First-principles data

Task: estimate the GGA-PBEsol result for a (0 1 0)-oriented surface of Nb2O5 in Pmmn (slab thickness = 19.3 Å).
Answer: IP 5.80 eV
Measurements on Nb2O5 (phase not stated) find an ionisation energy of 7.79 eV.

Task: estimate the GGA-PBEsol result for a (0 1 0)-oriented surface of ordered Hf0.5Ti0.5O2 in Pc (slab thickness = 14.8 Å).
Answer: IP 7.34 eV